ordered MoSe<sub>1.5</sub>Te<sub>0.5</sub> (#156), neutral Mo antisite on the Se site (Mo<sub>Se</sub>) (site 1 of 3), pure-element reservoirs, 24-atom supercell
functional: rev-vdW-DF2
ΔE<sub>f</sub>: 5.1 eV

GeSb2Te4, neutral Te vacancy (next to 6 Sb) in a sheet, 28-atom cell, from the pure elements
functional: PET-MAD-S 1.6 (machine-learned potential)
ΔE<sub>f</sub>: 1.6 eV

Rb<sub>2</sub>SnBr<sub>3</sub>Cl<sub>3</sub> (#42), neutral missing Sn atom (V<sub>Sn</sub>), pure-element reservoirs, 36-atom supercell
functional: r²SCAN
ΔE<sub>f</sub>: 5.9 eV

IrRh<sub>2</sub>Al<sub>3</sub> (#65), neutral C at an interstitial site (C<sub>i</sub>), pure-element reservoirs, 24-atom supercell
functional: MACE-MPA-0 (machine-learned potential)
ΔE<sub>f</sub>: 4.1 eV

Bi3Te2Se (P3m1), neutral Se-on-Te antisite (site 4 of 4), 36-atom cell, from the pure elements
functional: PBE+D3(BJ)
remark: doubtful
ΔE<sub>f</sub>: -0.3 eV

KCrP<sub>2</sub>S<sub>7</sub> (#5), neutral S self-interstitial (S<sub>i</sub>), pure-element reservoirs, 33-atom supercell
functional: PBE
ΔE<sub>f</sub>: 0.8 eV

beta-SnTe, neutral Sn antisite on the Te site (Sn<sub>Te</sub>), supercell size: 32 atoms, chemical potential limit: Te-rich
functional: PBE
remark: doubtful: it includes the strain energy of another functional's geometry
ΔE<sub>f</sub>: 1.6 eV

CaSrF4 (R-3m), neutral F interstitial, 24-atom cell, from the pure elements
functional: SCAN
remark: doubtful: it includes the strain energy of another functional's geometry
ΔE<sub>f</sub>: 0.5 eV

ordered In<sub>0.6</sub>Al<sub>0.4</sub>As<sub>0.6</sub>Sb<sub>0.4</sub> (#8), neutral missing In atom (V<sub>In</sub>) (next to 3 As and 1 Sb), pure-element reservoirs, 30-atom supercell
functional: PBE
ΔE<sub>f</sub>: 2.6 eV

ordered W<sub>0.5</sub>Mo<sub>0.5</sub>S<sub>1.5</sub>Te<sub>0.5</sub> (#156), neutral Mo antisite on the W site (Mo<sub>W</sub>), pure-element reservoirs, 24-atom supercell
functional: optB88-vdW
ΔE<sub>f</sub>: -0.2 eV

SnGe5Si2 (P3m1), neutral Si vacancy (next to 1 Ge and 3 Sn), 32-atom cell, from the pure elements
functional: PET-OMAD-S (machine-learned potential)
ΔE<sub>f</sub>: 1.0 eV

Ge<sub>3</sub>N<sub>4</sub> (#159), neutral Li at an interstitial site (Li<sub>i</sub>), supercell size: 28 atoms, chemical potential limit: Ge-rich
functional: PBEsol
remark: doubtful: it includes the strain energy of another functional's geometry
ΔE<sub>f</sub>: 0.0 eV

In<sub>2</sub>GaN<sub>3</sub> (#156), neutral missing Ga atom (V<sub>Ga</sub>) (site 1 of 2), pure-element reservoirs, 36-atom supercell
functional: PBEsol
ΔE<sub>f</sub>: 6.7 eV

ordered Hf<sub>0.5</sub>Ti<sub>0.5</sub>O<sub>2</sub> (#26), neutral Ti antisite on the Hf site (Ti<sub>Hf</sub>), pure-element reservoirs, 24-atom supercell
functional: MS2
remark: doubtful: it includes the strain energy of another functional's geometry
ΔE<sub>f</sub>: 0.6 eV

Ti<sub>3</sub>Co<sub>3</sub>GeSi<sub>2</sub> (#157), neutral Ge antisite on the Si site (Ge<sub>Si</sub>), pure-element reservoirs, 27-atom supercell
functional: PBEsol
remark: doubtful: it includes the strain energy of another functional's geometry
ΔE<sub>f</sub>: 0.6 eV

BaPbO<sub>3</sub> (#74), neutral missing Pb atom (V<sub>Pb</sub>), pure-element reservoirs, 30-atom supercell
functional: PBEsol
ΔE<sub>f</sub>: 8.1 eV